Calculated properties

Crystal  Symmetry  Case  Method  Perpendicular relaxation of the outermost oxygen atoms away from the slab's central plane [Å]
Eu3NbO6 (010) surface  P21/c  outermost layer O, subsurface O and EuO  r²SCAN  -0.45